Calculated properties

| compound | symmetry | functional | mean Bader charge (La) [e] | mean Bader charge (Pt) [e] |
|---|---|---|---|---|
| La3Pt4 | R-3, rhombohedral | r2SCAN | 1.59 | -1.19 |